Simulation summary

| Compound | Space group | Theory | Remark | Energy of mixing from LaAlO3 and GaAlO3 in the P21/m structure [meV/atom] |
|---|---|---|---|---|
| LaGa3Al4O12 | Cm | r²SCAN | doubtful: the cell and its end members may not have kept one structure | 85.88 |